T-phase (P42/nmc) HfO$_{2}$ (110) film with 6 layers of metal ions and vacuum on both sides, planes indexed in a 3.6 Å × 3.6 Å × 5.2 Å cell, 3 O → 2 N exchanges at a coverage of 1 per 26 Å² cell on each face by r2SCAN+rVV10 (remark: not checked against measurements; it may have no barrier to the lower form; only metastable) → average surface M–N_4c bond length 2.19 angstrom, average Bader charge on surface N atoms bonded to 4 cations -1.73 e, average surface M–O_2c bond length 2.02 angstrom, average Bader charge on surface O atoms bonded to 2 cations -1.29 e
a free-standing (111) film of 5 cation layers cut from polar orthorhombic (Pca21) ZrO2, polar axis c, with 1 × (O replaced by N on the positive face and H⁺ added on the negative face) per 46 Å² cell by r2SCAN+rVV10 (remark: not checked against measurements) → mean bond length of N bound to 4 cations (inside the film) 2.14 Å, mean Bader charge of N bound to 4 cations (inside the film) -1.64 e